Simulation summary

* 4H-SiC [P63mc], Mg on Si's site next to a vacancy of C, 4H polytype, charge +1, spin 1/2, on the hexagonal site of Si and the quasi-cubic site of C, about C1 symmetry, nucleus: C with 3 Si at 1.85 to 1.86 Å and 1 Mg at 2.21 Å, with the most spin: HSE06 isotropic ¹³C hyperfine coupling a 46.8 MHz, axial ¹³C hyperfine coupling b (A∥ = a + 2b) 50.5 MHz, net spin on the atom (in its Voronoi cell) 0.539 electrons, net s spin on the atom (in its PAW sphere) 0.016 electrons, net p spin on the atom (in its PAW sphere) 0.284 electrons
* cubic diamond (C), substitutional Al impurity (Al_C), charge +1, spin 1, about C3v symmetry, nucleus: C with 3 C at 1.49 to 1.50 Å and 1 Al at 1.81 Å, with the most spin, mean of 3 alike: PBEsol on HSE06 geometries (remark: probably depends on the cell's size) isotropic ¹³C hyperfine coupling a 6.12 MHz, axial ¹³C hyperfine coupling b (A∥ = a + 2b) 10.6 MHz, net spin on the atom (in its Voronoi cell) 0.176 electrons